Computed values

Within GGA-PBEsol, Pb2AcNaSe2S2 in Imm2 is found to have a formation energy per atom of -1.14 eV per atom. Within HISS, the (010) surface of potassium hexafluoroarsenate(V) (KAsF6) in C2/m (3.8 Å slab) is found to have a calculated minimum direct energy gap of 9.846 eV. Within DFT-LDA, Zn2ZrMg in P4/mmm is found to have an average DOS within approximately ±0.2 eV of the Fermi level of 0.529 states/eV per atom and an average electron speed at the Fermi level of 5.037 10⁵ m/s. Within GGA-PBEsol, the (100) surface of LiSrBi in Pnma (16.2 Å film) (remark: doubtful: the cells may differ in a second way, such as a distortion that only some of them made, so their differences needn't come from the stated change) is found to have a calculated minimum direct energy gap of 0.356 eV. Within SevenNet-l3i5 (machine-learned potential), V8N in P42/mnm is found to have a formation energy per atom of -0.33 eV per atom. ilmenite zinc tin trioxide was studied in HSE, where its unit cell dimension a equals 5.293 Å and its length of lattice vector c equals 14.12 Å. As measured, it has a = 5.284, c = 14.091 Å (ilmenite, powder X-ray diffraction). Within r2SCAN+D3(BJ), LuYO3 in R3c is found to have a calculated minimum direct energy gap of 4.854 eV. A neutral Fe-on-Al antisite defect (site 3 of 3) in Al3Ir4Fe in P4/mmm (periodic cell with 32 atoms) was studied in HSE, where its average DOS within approximately ±0.4 eV of the Fermi level equals 0.369 states/eV per atom, its spin polarisation near the Fermi level equals -23.64 %, its net spin magnetic moment per cell equals 24.95 Bohr magnetons and its largest local magnetic moment (spin contribution) equals 3.727 Bohr magnetons. The (11-20) surface of AlPdMgBa in R3m (6.7 Å slab) was studied in mBEEF, where its average DOS within approximately ±0.2 eV of the Fermi level equals 0.815 states/eV per atom. Within r²SCAN, the (10-10) surface of SnTiZr in P-62m (6.4 Å slab) is found to have an average DOS within approximately ±0.2 eV of the Fermi level of 1.630 states/eV per atom. A neutral vacancy on the Cs sublattice in SnCsSb in C2/m (36-atom supercell, referenced to the pure elements) was studied in GGA-PBEsol, where its formation energy equals 1.55 eV. Within MS1, a substitutional Te impurity at the Se site (site 1 of 4) in TaZr2TiSe8 in C2/m (substitution level 1/16) is found to have an average DOS within approximately ±0.4 eV of the Fermi level of 0.336 states/eV per atom. Within DFT-LDA, Sb4As2S3Se6 in P-1 (remark: doubtful: it includes the strain energy of another functional's geometry) is found to have an excess enthalpy over a mechanical mixture of R-3m Sb2SSe2 and R-3m As2SSe2 of 14.13 meV per atom. A neutral vacancy on the Se sublattice (site 3 of 9) in ordered PtSe1.8Te0.2 in P3m1 (periodic cell with 45 atoms) was studied in GFN1-xTB (tight binding), where its average DOS within approximately ±0.4 eV of the Fermi level equals 0.318 states/eV per atom. Within PBEsol+DMFT, a substitutional Fe impurity at the Co site in SnNiCoZr in F-43m (substitution level 1/8) is found to have a largest screened d-shell local moment in the paramagnetic phase of 1.451 Bohr magnetons and a largest instantaneous d-shell moment m_inst of 2.051 Bohr magnetons. Within r²SCAN, a neutral Ti vacancy (site 2 of 2) in Ti3PtSe6 in R-3 (30-atom cell, from the pure elements) is found to have a formation energy of 3.79 eV.